DFT results

Calculations on Mn₃BiSb₂ (R3̄m) with DFT (r2SCAN) yield a formation energy of -0.1 eV atom⁻¹.
Calculations on K₄Na₂Al₂H₁₁ (P4mm) with DFT (r2SCAN) yield a mean atomic volume of 14 Å³ per atom.
With HSEsol, we obtain for Rb₂CuAuCl₆ (I4/mmm) a computed band gap of 1.2 eV.
With PBEsol against the same mixture, we obtain for Na3BiCdO5 (P-1) (compare: mixture) a ΔE vs. competing-phase mixture (PBEsol) of -1 meV atom⁻¹.